Simulation summary

r²SCAN on r²SCAN+rVV10 geometries gives a Co atom (bonded to 7 C, and to 2 Ru of the surface) of intact adsorbed CoCp(CO)2 on Ru(0001), with a quarter layer of O in hcp hollows (2×2) (coverage 0.99 per nm²) an initial-state Bader charge of Co (no core hole) of 0.59 e, a Co Bader charge (core-hole state, incl. hole charge) of 0.44 e and a core-hole-induced increase in the adsorbate's Bader electron count (overestimates CT) of 1.03. HSE06 on r²SCAN+rVV10 geometries predicts that rock salt AlN with Sr on 4.17% of the cation sites and Sn on 4.17% of the cation sites (stress-free, one quasi-random Al44Sr2Sn2N48 cell) (remark: not checked against measurements) has a highest occupied level relative to that of the wurtzite phase, aligned at the anions of 0.35 eV and a CBM relative to wurtzite CBM (aligned at the anions) of 0.67 eV. GGA-PBEsol predicts that interstitial B in wurtzite GaN (P63mc) (charge +3) (remark: from a small supercell, whose images affect the defect strongly) has a B–N distance to the 3 nearest N neighbors of 1.51 Å and a B–Ga distance to the 3 nearest Ga neighbors of 2.26 Å. PW6B95-D3(BJ)//ωB97X-D3(BJ) gives the reactant complex of the gas-phase ligand exchange CuCl + Al(N(CH3)2)3 → Cu(N(CH3)2) + Al(N(CH3)2)2Cl (singlet state) (remark: not checked against measurements) a ΔH_298 with respect to the isolated reactants of -163.9 kJ mol⁻¹. r²SCAN+rVV10 gives an N atom (bonded to 2 C and Hf, and to Si of the surface) of intact adsorbed Hf(NEtMe)4 on a-SiO₂ (4.1 OH/nm²) (areal coverage of 0.69 per square nanometer) (remark: one small patch, and a learned potential made the glass; the surface is metastable, as it has a lower form; at best metastable, as a reacted form is lower) a minimum N–C bond length of 1.49 Å, a d_max(N–C) of 1.50 Å, a N–Hf bond length of 2.29 Å, a nitrogen–silicon bond distance to the surface of 1.86 Å and a height along the surface normal, measured from the adsorbate-free slab's topmost heavy atom of 0.4 Å. RPBE on r²SCAN+rVV10 geometries gives tetragonal (P4mm) BaTiO₃(001) sandwiched between short-circuited Pt(001) electrodes (17 cation planes with BaO outermost, ε_biaxial = -2%, Pt in the fcc structure strained to the film's in-plane cell, sharp-interface monodomain model) (remark: the same calculation in HSE06 missed its lab check) an electron barrier height for polarization directed away from the interface of 0.33 eV, an electron SBH at the interface on the head side of the polarization vector of 0.74 eV, a hole Schottky barrier height with polarization pointing away from the interface of 1.63 eV and a hole Schottky barrier height with polarization pointing toward the interface of 1.22 eV. r²SCAN+rVV10 gives the band of the Al-O stretch of OH bonded to two Al (mixed with the motion of the slab's own bonds; one mode per cell) at the reacting site after the step O-HfCl3* + H2O → O-HfCl2(OH)* + HCl (earlier: HfCl4 binds at O-H and loses Cl as HCl) on hydroxyl-terminated α-Al₂O₃(0001) (15.3 μ-OH/nm²) (simulation cell of 1.4 nm²) (remark: such values missed their lab check in r2SCAN+rVV10; the product may have lower forms; less sure, as it couples to atoms that were held) a band position (harmonic approximation) of 703 cm⁻¹ and a harmonic wavenumber with deuterium substituted for hydrogen of 677 cm⁻¹. binary-encounter-Bethe (BEB) theory on Hartree-Fock orbitals with an ωB97M-V threshold gives gaseous Hf(NMe2)3(OH) (name: tris(dimethylamido)(hydroxo)hafnium) (remark: not checked against measurements; Hartree-Fock's electronic state may differ from DFT's) a total electron impact ionisation cross-section at 8 eV of 0.0375 Å², a total electron impact ionisation cross-section at 10 eV of 0.690 Å², a total electron impact ionisation cross-section at 12 eV of 1.66 Å², a total electron impact ionisation cross-section at 15 eV of 4.01 Å², a total electron impact ionisation cross-section at 20 eV of 9.96 Å² and a total electron impact ionisation cross-section at 30 eV of 19.2 Å². r²SCAN+rVV10 predicts that In on Ga's site in free-standing monolayer GaS has a ground-state charge for electron chemical potential at midgap of 0.00 e. HSE06-D3(BJ)//r²SCAN+rVV10 predicts that the reaction Ge2H6(g) → GeH3* + GeH3* (dissociative adsorption; GeH3 goes to the Ge adatom and GeH3 to the Ge rest atom) at an adatom and the nearest rest atom (bare Ge and bare Ge) on clean Ge(111)-(2×2) with adatoms (surface supercell of 1.66 nm²) (remark: not checked against measurements) has a ΔE_ads before reaction (negative if bound) of -0.59 eV and an energy of the product relative to the separated reactants of -1.60 eV. B2GP-PLYP-D3(BJ)//ωB97X-D3(BJ) gives the gas-phase dissociation Me2S → SMe + CH3 (parent molecule: dimethyl sulfide) (remark: not checked against measurements) a bond cleavage energy at 0 K of 2.98 eV. ωB97M-V/SMD//B3LYP-D4 predicts that the aqueous cleavage of the B-N bond of B(NH2)(OH)-NHB(NH2)2 (a cluster model of boron nitride) by HF2⁻ (associative pathway, 3 additional explicit waters, etchant concentration 1 mol/L) (remark: this method missed its lab check) has a relative Gibbs energy of TS4 (B-N bond breaking, 25 °C, separated reactants set to zero) of 31.1 kJ mol⁻¹ and a G_rel of the product complex (25 °C, reference: infinitely separated reactants) of -31.3 kJ mol⁻¹. CCSD(T)//ωB97X-D3(BJ) gives the gas-phase ion-pair formation e⁻ + SnF2(NH2)2 → SnF(NH2)2⁺ + F⁻ + e⁻ (remark: not checked against measurements) a minimum energy thermochemically required for the reaction at 0 K of 9.19 eV. HSE06 hybrid DFT predicts that B migration by the interstitial mechanism in CuAu-I ordered InGaAs2 (P-4m2) (an ordered alloy, path: the lowest for long-range travel within one plane, charge +1) (remark: not checked against measurements) has a lowest eigenvalue of the saddle-point elastic dipole tensor relative to the orientation-averaged ground state (positive for lattice expansion) of -5.3 eV, a second-largest eigenvalue of the migration dipole tensor P_sad − ⟨P_gs⟩, ground state averaged over its orientations, positive sign for dilation of -0.6 eV and a largest eigenvalue of ΔP_ij = P_ij(saddle) − ⟨P_ij(ground state)⟩ averaged over orientations (positive for lattice expansion) of 7.3 eV. HSE06 on r²SCAN geometries predicts that the coherent twin boundary on (111) in C (Fd-3m) (under 3% tensile strain along the plane's normal, counting the work against that constant stress, repeated every 36 Å) (remark: not checked against measurements; a shift away from the gap comes only from the repetition) has a theoretical bandgap narrowing of -0.061 eV, a ΔE_v relative to the perfect crystal of -0.005 eV and a CBM shift relative to the perfect crystal of 0.057 eV. DD-PBE0 on r²SCAN+rVV10 geometries predicts that perovskite SrTiO3 with 2 interstitial H and 1 Sr vacancy in 4 formula units (lowest arrangement found, stress-free, space group Cm) (remark: not checked against measurements) has a theoretical band-gap energy of 3.84 eV.